Simulation summary

Sc₄Zr₃O₁₂ (space group R-3) was studied in HSE06, where its E_f equals -3.65 eV per atom.
CuTi₅Te₁₀ (space group Cm) was studied in r2SCAN (remark: the magnetic order is undecided), where its net magnetic moment μ equals 0.07 μB/atom.
full-Heusler Fe₂TiSi (gap: G0W0, wavelength: 589, thickness: 500) was studied in r2SCAN with independent particles and G0W0's gap, where absorption reaches 1 per μm (remark: by direct transitions alone, 0.06 eV above the indirect gap), where its E(α = 1 μm⁻¹) equals 0.93 eV.
TcGe₂ (space group C2/m) was studied in r2SCAN, where its mean atomic volume equals 16.0 Å3/atom.
Within r2SCAN, Ni12P5 (space group I4/m) is found to have a volumetric mass density of 7.80 g cm⁻³, an E_compound − E_competing phases of -2 meV atom⁻¹, an E_coh per atom of 4.75 eV per atom and a density of states at the Fermi level of 0.55 per eV per atom. Experiment gives it a density of 7.64 g/cm³ (X-ray).
Within r2SCAN, YMnFeO4 (space group C2/m) is found to have a bulk modulus B0 of 139 GPa.
Within r2SCAN, a (112) slab of KMnTe₂ (space group I-4m2) is found to have a surface formation energy of 0.21 J m-2.
Within r2SCAN+rVV10, KS₆ (space group P1) is found to have a mean atomic volume of 27.4 Å3/atom.
LaPa₃N₄ (space group Cmmm) was studied in r2SCAN, where its mean atomic volume equals 15.8 Å3/atom.
A (001) slab of Li₂Mo₂O₇ (space group P-1) was studied in r2SCAN+U+rVV10, where its surface formation energy equals 0.49 J m-2.
Na₃SbO (space group P2₁) was studied in r2SCAN+rVV10, where its volumetric mass density equals 3.24 g cm⁻³ and its E_coh per atom equals 2.88 eV per atom.
Mg₃B₂N₄ (space group P4₂/nnm) was studied in HSE06, where its E_f equals -0.88 eV per atom.